Computed values

SrCaMg4O6 [C2]; SCAN (remark: doubtful: it includes the strain energy of another functional's geometry); mixing energy relative to SrCa<sub>5</sub>O<sub>6</sub> and SrMg<sub>5</sub>O<sub>6</sub> in the C2/m structure 45.02 meV/atom